Within SevenNet-0 (machine-learned potential), Lu$_{3}$PBi$_{2}$ in P-3m1 is found to have a lowest q = 0 optical phonon frequency ν$_{opt}$ (minus sign if imaginary) of 48.54 1/cm.

Ag$_{5}$Sn$_{3}$ in C2/m was studied in PET-OMAD-S (machine-learned potential), where its lowest q = 0 optical phonon frequency ν$_{opt}$ (minus sign if imaginary) equals 28.32 1/cm.

Within PBEsol, weberite-type La$_{3}$NbO$_{7}$ in Pnma (+2.4% (100) biaxial strain, out-of-plane dimension fixed) is found to have a lowest q = 0 optical phonon frequency ν$_{opt}$ (minus sign if imaginary) of 54.08 1/cm, an average high-frequency dielectric constant of 4.941 and a polarization-averaged long-wavelength refractive index of 2.223.

Within PBEsol, CaAgBi in P4/nmm is found to have a lowest q = 0 optical phonon frequency ν$_{opt}$ (minus sign if imaginary) of 39.58 1/cm.

ordered Hg$_{0.5}$Cd$_{0.5}$Se$_{0.5}$Te$_{0.5}$ in R3m was studied in PBEsol, where its lowest q = 0 optical phonon frequency ν$_{opt}$ (minus sign if imaginary) equals 23.51 1/cm.

Within SevenNet-0 (machine-learned potential), Ti$_{3}$NbCu$_{3}$ in R3m is found to have a lowest q = 0 optical phonon frequency ν$_{opt}$ (minus sign if imaginary) of 38.98 1/cm.

Within GFN1-xTB (tight binding), Mo$_{2}$Se in P-3m1 (remark: doubtful: it relaxed to a cell whose proportions differ from the given one's by over 8%) is found to have a lowest q = 0 optical phonon frequency ν$_{opt}$ (minus sign if imaginary) of -75.18 1/cm.

Within HSE06, Sr2RuPt3Si4 in P-4m2 is found to have a lowest q = 0 optical phonon frequency ν$_{opt}$ (minus sign if imaginary) of 70.51 1/cm.

VSiC$_{2}$ in R3m was studied in PET-OMat-S (machine-learned potential), where its lowest q = 0 optical phonon frequency ν$_{opt}$ (minus sign if imaginary) equals 164.3 1/cm.

Within PBEsol, C40 chromium disilicide in P6$_{2}$22 (uniaxially strained by +1% along [0001], zero transverse strain) is found to have a lowest q = 0 optical phonon frequency ν$_{opt}$ (minus sign if imaginary) of 204.2 1/cm.

Within MACE-MPA-0 (machine-learned potential), SbSeO in I4/mmm is found to have a lowest q = 0 optical phonon frequency ν$_{opt}$ (minus sign if imaginary) of -66.70 1/cm.

Within PET-OMat-S (machine-learned potential), HgAlSbSe in R3m is found to have a lowest q = 0 optical phonon frequency ν$_{opt}$ (minus sign if imaginary) of 29.21 1/cm.

Sn3SeTe2 in P-3m1 (-1% uniaxial strain along [0001]) was studied in PET-OMAD-S (machine-learned potential), where its lowest q = 0 optical phonon frequency ν$_{opt}$ (minus sign if imaginary) equals 28.00 1/cm.

B$_{6}$NP$_{5}$ in Pmm2 was studied in PET-MAD-S 1.6 (machine-learned potential), where its lowest q = 0 optical phonon frequency ν$_{opt}$ (minus sign if imaginary) equals 209.6 1/cm.

Ta$_{3}$Mo$_{4}$ in R3m was studied in EAM (force field), where its lowest q = 0 optical phonon frequency ν$_{opt}$ (minus sign if imaginary) equals 108.3 1/cm.

BaPdBi$_{2}$ in Cmcm was studied in PET-OMat-S (machine-learned potential), where its lowest q = 0 optical phonon frequency ν$_{opt}$ (minus sign if imaginary) equals 11.29 1/cm.